DFT results

| Crystal | Space group | Case | Functional | Remark | Result |
|---|---|---|---|---|---|
| hydrogen-terminated silicon (110) surface with a single hydrogen atom on every outermost silicon atom | - | ordered monolayer of the alkyne C8H6 (Si-H* + R-C≡CH → Si-CH=CHR*, R = phenyl), molecules packed at 3.19 per nm², 2 to a cell | BEEF-vdW on rev-vdW-DF2 geometries | not checked against measurements | ΔE_rxn per molecule (vs uncoated surface + gas, negative if favourable) -2.10 eV |
| orthorhombic Nb7B4C4 | Immm | r2SCAN-optimized geometry with lattice parameters a < b < c | DFT-HSE06 | - | Sharvin conductance per unit area through the (111) plane 0.430 ×10¹⁵ S/m² |
| hydroxylated bixbyite In2O3(111), with 3.4 bridging OH per nm² | - | reaction O-H* + O-In(acac)2* → (O)2In(acac)* + Hacac (later ligand exchange; following O-H* + In(acac)3 → O-In(acac)2* + Hacac; the grafted In is bonded to one O and one OH of the surface), 1.78 nm² cell | r2SCAN+rVV10 | - | q_B(reacting H, TS) 0.65 e; q_B(reacting In, TS) 1.97 e |
| cubic platinum dialuminide (PtAl2) | Fm-3m | fluorite structure, (001)[100] shear, other stress components relaxed | DFT-r2SCAN | past the first instability in r2SCAN | frequency of the softest non-translational phonon mode in a small supercell under 8.8% shear strain (negative values denote imaginary modes) -0.53 THz |
| cubic palladium (Pd) | Fm-3m | Ir solute substituting for Pd at the edge dislocation with Burgers vector 1/2⟨110⟩, b = 1/2⟨110⟩, ξ ∥ ⟨112⟩, (111) glide plane, defect repeated periodically every 9.5 Å along the line | DFT-PBEsol | the same calculation in r2SCAN missed its lab check in other metals; only the best place tried, as it's hardly bound or is repelled | defect–dislocation binding energy, positive for attraction 0.02 eV |
| α-quartz silicon dioxide | - | Ge_Si-V_O complex, total spin moment of 1 μB in the +1 charge state and 0 μB in the 0 charge state, with a metastable structure in the 0 charge state | DFT-HSE06 | one charge is never the lowest (negative U); such values missed their lab check | photoluminescence linewidth at 0 K for recombination of a conduction-band electron with the defect in charge state +1 0.66 eV; photoluminescence linewidth at 0 K for recombination of a valence-band hole with the defect in charge state 0 0.62 eV |
| zinc(II) oxide (ZnO) | - | Rh_Zn, lowest-energy structure taken separately for each charge | DFT-HSE06 | not checked against measurements | lowest eigenvalue of the elastic dipole tensor in charge state 0 (positive for lattice expansion) 5.0 eV; intermediate eigenvalue of the elastic dipole tensor in charge state 0 (positive for lattice expansion) 5.2 eV; largest principal value of the elastic dipole tensor in charge state 0 (positive for lattice expansion) 5.2 eV |
| MgO | Fm-3m | Hg on Mg's site, net spin 1 μB at charge -1 and 0 μB at charge -2 | HISS | such values missed their lab check | vertical photoionization energy for electron emission from charge state -2 2.41 eV; vertical luminescence energy for valence-band hole capture, initial defect charge -2 5.40 eV |
| amorphous oxide of In and Zn in the atomic ratio 1:3 | - | O atom (neighbours Zn at 1.85 Å (which has 4 O), Zn at 1.87 Å (4 O), Zn at 1.89 Å (4 O)), undefected host, quenched structure no. 6, broadening width 1 eV, energies corrected to reproduce the experimental peak in ZnO | LAK with a full core hole on r2SCAN geometries | not checked against measurements; a learned potential made the glass | O K-edge absorption intensity at the top of peak 1 of 3 (as a cross section) 0.95 Mb; O K-edge XANES peak height (absolute cross section, 2nd of 3 peaks) 0.68 Mb; O K-edge XANES peak cross-section (peak 3 of 3) 0.54 Mb |
| amorphous In-Ga-Zn oxide (In:Ga:Zn = 5:1:3) | - | O atom (of a hydroxyl; neighbours In at 2.18 Å (which has 5 O), In at 2.20 Å (6 O), Zn at 2.38 Å (5 O); H at 0.998 Å; 1.0 Å from the defect) at interstitial H (charge +1; as a hydroxyl; nearest metals Zn at 2.4 Å, Ga at 2.4 Å, In at 2.4 Å, In at 2.5 Å and Zn at 2.6 Å) | DFT-r2SCAN | not checked against measurements; a learned potential made the glass; without the cell's charged background, about 0.2 eV higher per unit of positive charge; with the core hole its sign may differ | initial-state oxygen 1s core-electron binding energy minus its mean value in the film without defects 0.48 eV; defect-induced initial-state shift in the O 1s binding energy of the same atom 0.80 eV |
| the reaction Ta((CH3)3CN)(N(CH3)2)(NH)* + H* → Ta((CH3)3CN)(NH)* + HN(CH3)2* on N-terminated ε-TaN(10-11) | - | - | harmonic transition-state theory on r2SCAN+rVV10//rev-vdW-DF2 | the same calculation in rev-vdW-DF2 missed its lab check on barriers; the saddle is only one stage's, and another may be higher; DFT didn't follow the whole path | log10 of the forward rate constant in site⁻¹ s⁻¹ at 200 °C and unit coverages -15.2; log10 of the forward rate constant in site⁻¹ s⁻¹ at 300 °C and unit coverages -10.2; log10 of the forward rate constant in site⁻¹ s⁻¹ at 400 °C and unit coverages -6.7; log₁₀(k_−1/s⁻¹), reverse step, per site with θ = 1 for each reacting adsorbate, T = 300 °C 2.2 |
| the first transition state in the aqueous cleavage of the Si-O bond of Si(NH2)(OH)2-OSiH3 (a cluster model of silicon oxynitride) by HF with HCl | - | 3 further explicit waters, etchant at 1 mol/L, its parts already together, associative path; at this point: Si-F forms | ωB97M-V/SMD//B3LYP-D4 | - | Si-O Wiberg bond order (bond to the leaving group) 0.75; net atomic charge of the silicon centre from intrinsic atomic orbitals 1.92 e; net atomic charge of the leaving O from IAO population analysis -1.01 e; Wiberg bond order (WBO) of the forming silicon–fluorine bond 0.14 |
| Cl loss from adsorbed CoCl2 to give CoCl* and Cl* on the Al/Co termination of CoAl(110) after preadsorption of 3.3 CH3CH(CH2)CH3/nm² | - | slab cell with a surface area of 0.91 nm² | harmonic transition-state theory on r2SCAN+rVV10//rev-vdW-DF2 | the same calculation in rev-vdW-DF2 missed its lab check on clean surfaces' barriers; the energy of spin polarization is rev-vdW-DF2's; the saddle has no imaginary mode on a rigid slab; the barrier may be too low, as DFT didn't follow the whole path; the slab's lower magnetic state isn't used; may be off by tenths of an eV, from the treatment of spin | log10(k_f/s⁻¹) at 200 °C 7.9; log10(k_f/s⁻¹) at 300 °C 8.7; log10(k_f/s⁻¹) at 400 °C 9.3; log₁₀(k_−1/s⁻¹), reverse step, per site with θ = 1 for each reacting adsorbate, T = 300 °C -0.5 |
| pristine (111) facet of Ag | - | ordered monolayer of the alkyne C12H5F17 (R-C≡CH → RCC* + ½ H2, R = 1H,1H,2H,2H-perfluorodecyl), molecules packed at 2.78 per nm², 1 to a cell | r2SCAN+rVV10 on rev-vdW-DF2 geometries | not checked against measurements | ΔE_rxn per molecule (vs uncoated surface + gas, negative if favourable) -1.06 eV; bare-substrate work function 4.53 eV |
| pristine RuO2(110) | - | ordered monolayer of the carboxylic acid C13H26O2 (R-COOH → RCOO* + H*, R = dodecyl, H* on a surface anion) | rev-vdW-DF2 | this kind of calculation missed its lab check; r2SCAN+rVV10's magnetism here may be an artefact; at one density or more, not every molecule is bonded to the surface; at one density or more, protons moved, so the layer isn't quite the equation's product; at one density or more, without spin, though the layer may be magnetic | surface density that minimises the energy per adsorbed molecule (2.55, 3.4 and 5.1 compared) 2.55 molecules/nm² |
| 4H-SiC | P63mc | interstitial Au, 4H polytype, charge 0, spin 1/2, about C1 symmetry, nucleus: Si with 4 C at 1.85 to 1.91 Å and 1 Si at 2.45 Å, 2.45 Å from the atom with the most spin | DFT-HSE06 | this charge is never the stable one; the isotropic part lacks core polarization | ²⁹Si principal hyperfine coupling constant (smallest in magnitude) -22.8 MHz; intermediate-magnitude principal value of the ²⁹Si hyperfine tensor -23.2 MHz; silicon-29 hyperfine interaction along the principal axis of strongest coupling -23.7 MHz |